Computed values

Within Boltzmann equation in the hybrid HSE06, with Dy's mass set to 120, pyrochlore Dy2Sn2O7 (temperature: 300, grain: 20, mass of: Dy, mass: 120.0) is found to have an orientationally averaged lattice thermal conductivity κ_lat with boundary scattering in 20 nm grains and a modified mass for one element (HSE06-BTE, T = 300 K) of 1.65 W/m-K.

Sr2Zr7O16 in R-3 (temperature: 300, grain: 20, mass of: Sr, mass: 40.1) was studied in Boltzmann equation in the hybrid HSE06, with Sr's mass set to 40.1, where its orientationally averaged lattice thermal conductivity κ_lat with boundary scattering in 20 nm grains and a modified mass for one element (HSE06-BTE, T = 300 K) equals 2.72 W/m-K.

ilmenite-type MgSnO3 in R-3 (temperature: 300, grain: 20, mass of: Mg, mass: 118.7) was studied in Boltzmann equation in the hybrid HSE06, with Mg's mass set to 118.7, where its orientationally averaged lattice thermal conductivity κ_lat with boundary scattering in 20 nm grains and a modified mass for one element (HSE06-BTE, T = 300 K) equals 3.20 W/m-K.